r²SCAN run on NiSi [Pnma], free-standing 1.28 nm thick (100) film, 20 atomic layers, both faces Si-terminated and cut 0.87 Å above the next Ni layer, with 5.4 H atoms/nm² adsorbed in an ordered layer on the top face (remark: not checked against measurements) finished: adsorption energy per H atom (against ½ H2, negative if bound, without zero-point energy) = -0.56 eV